First-principles data

Crystal & System & Theory & Remark & Result \\
\hline
adlayer of iPr-dad on Co/Si-terminated CoSi(100) & 1.56 nm² cell, iPr-dad: 1,4-diisopropyl-1,4-diazabutadiene & r2SCAN+rVV10//rev-vdW-DF2 & not checked against measurements; the slab's lower magnetic state isn't used & mean adsorption energy per adsorbate at 1.3 per nm² (negative values mean binding) -3.13 eV; mean adsorption energy per adsorbate at 1.9 per nm² (negative values mean binding) -2.65 eV \\
an adlayer of NO on Al/Ni-terminated NiAl(110) & 0.94 nm² cell & optB88-vdW//rev-vdW-DF2 & not checked against measurements & mean adsorption energy per adsorbate at 1.1 per nm² (negative values mean binding) -2.07 eV; mean adsorption energy per adsorbate at 2.1 per nm² (negative values mean binding) -1.97 eV; mean adsorption energy per adsorbate at 4.3 per nm² (negative values mean binding) -1.83 eV; mean adsorption energy per adsorbate at 5.3 per nm² (negative values mean binding) -1.75 eV; mean adsorption energy per adsorbate at 13.8 per nm² (negative values mean binding) -1.42 eV; mean adsorption energy per adsorbate at 14.9 per nm² (negative values mean binding) -1.34 eV \\
an adlayer of PhEt on Mo(111) & 1.55 nm² cell, PhEt: ethylbenzene & optB88-vdW//rev-vdW-DF2 & not checked against measurements & mean adsorption energy per adsorbate at 0.6 per nm² (negative values mean binding) -1.87 eV; mean adsorption energy per adsorbate at 1.9 per nm² (negative values mean binding) -2.02 eV; mean adsorption energy per adsorbate at 2.6 per nm² (negative values mean binding) -1.56 eV; mean adsorption energy per adsorbate at 3.9 per nm² (negative values mean binding) -1.09 eV \\
adlayer of cod molecules on the (111) surface of platinum & 1.29 nm² cell, cod: 1,5-cyclooctadiene & rev-vdW-DF2 & not checked against measurements & mean adsorption energy per adsorbate at 0.8 per nm² (negative values mean binding) -2.26 eV; mean adsorption energy per adsorbate at 1.6 per nm² (negative values mean binding) -2.03 eV; mean adsorption energy per adsorbate at 2.3 per nm² (negative values mean binding) -1.93 eV; mean adsorption energy per adsorbate at 3.1 per nm² (negative values mean binding) -1.80 eV \\
adlayer of dmbd on Al-terminated RuAl(100) & 1.07 nm² cell, dmbd: 2,3-dimethylbutadiene & rev-vdW-DF2 & not checked against measurements; a forced packing, past saturation & mean adsorption energy per adsorbate at 3.7 per nm² (negative values mean binding) -0.95 eV; mean adsorption energy per adsorbate at 4.7 per nm² (negative values mean binding) -0.48 eV \\
an adlayer of NH3 on Ir(111) & 1.03 nm² cell & r2SCAN+rVV10//rev-vdW-DF2 & - & mean adsorption energy per adsorbate at 7.8 per nm² (negative values mean binding) -0.74 eV \\
an adlayer of NH3 on Si-terminated CoSi2(111) & 1.12 nm² cell & optB88-vdW//rev-vdW-DF2 & not checked against measurements; at best metastable in rev-vdW-DF2 & mean adsorption energy per adsorbate at 5.4 per nm² (negative values mean binding) -0.29 eV \\
NO/δ-Ni$_2$Si(100), Ni-terminated surface (lattice constants c > a > b) & slab cell with a surface area of 1.05 nm² & optB88-vdW//rev-vdW-DF2 & not checked against measurements; the surface itself rearranges & mean adsorption energy per adsorbate at 11.5 per nm² (negative values mean binding) -1.53 eV; mean adsorption energy per adsorbate at 13.4 per nm² (negative values mean binding) -1.43 eV \\
overlayer of C$_6$H$_6$ on Si-terminated C54-phase TiSi$_2$(111) & slab cell with a surface area of 1.82 nm² & RPBE//rev-vdW-DF2 & not checked against measurements; at best metastable in rev-vdW-DF2; a forced packing, past saturation; lies above a mixture of thinner and denser layers in rev-vdW-DF2 & mean adsorption energy per adsorbate at 3.9 per nm² (negative values mean binding) 2.02 eV \\
1,3-cyclohexadiene on Ru(10$\bar{1}$5) & 1.69 nm² cell, chd: 1,3-cyclohexadiene & r2SCAN+rVV10//rev-vdW-DF2 & not checked against measurements; a forced packing, past saturation & mean adsorption energy per adsorbate at 3.5 per nm² (negative values mean binding) -2.04 eV \\
PF$_3$-covered Ni/Si-terminated NiSi(010) (b < a < c setting) & slab cell with a surface area of 1.16 nm² & optB88-vdW//rev-vdW-DF2 & not checked against measurements & mean adsorption energy per adsorbate at 0.9 per nm² (negative values mean binding) -1.04 eV; mean adsorption energy per adsorbate at 1.7 per nm² (negative values mean binding) -1.06 eV; mean adsorption energy per adsorbate at 2.6 per nm² (negative values mean binding) -1.08 eV; mean adsorption energy per adsorbate at 3.5 per nm² (negative values mean binding) -1.05 eV; mean adsorption energy per adsorbate at 6.1 per nm² (negative values mean binding) -0.80 eV \\
an adlayer of atomic Zn on Co(0001) & 0.85 nm² cell & r2SCAN+rVV10//rev-vdW-DF2 & not checked against measurements; its magnetic state may differ from rev-vdW-DF2's & mean adsorption energy per adsorbate at 11.8 per nm² (negative values mean binding) -2.01 eV; mean adsorption energy per adsorbate at 14.1 per nm² (negative values mean binding) -2.04 eV; mean adsorption energy per adsorbate at 16.5 per nm² (negative values mean binding) -2.09 eV; mean adsorption energy per adsorbate at 18.8 per nm² (negative values mean binding) -2.18 eV \\